Simulation summary

We ran PBE0@PBE on zinc-blende gallium monophosphide and found that its calculated smallest direct gap is 3.390 eV. When GaP (F-43m) is measured, the smallest direct gap is 2.8 eV (zincblende, Γ15v to Γ1c).

We ran rev-vdW-DF2 on InBN$_{2}$ (Pmm2, #25) and found that its formation enthalpy is -0.03 eV atom⁻¹.